Computed values

| Crystal | System | Functional | Average length of the stretching bonds [Å] | Bond-parallel Cartesian force constant k∥ between the two bonded atoms [eV/Å²] | H-bond length d(H···O) [Å] |
|---|---|---|---|---|---|
| (101)-oriented alpha-cristobalite SiO2 with 4.9 Q3 Si-OH surface sites per nm² | band of the O-H stretch of weakly hydrogen-bonded OH bonded to Si (one mode per cell) at the reacting site before the step O-SiMe3* + GaMe3 → O-GaMe2* + SiMe4 (earlier: SiMe3(NMe2) binds at O-H and loses NMe2 as HNMe2), 1.6 nm² cell | r2SCAN+rVV10 | 0.964 | 48.9 | 2.42 |